DFT (r2SCAN) gives a neutral Se-on-Te antisite in Cd2SeTe [P3m1] (36-atom cell, from the pure elements) (remark: doubtful: it includes the strain energy of another functional's geometry) a formation energy of -0.3 eV.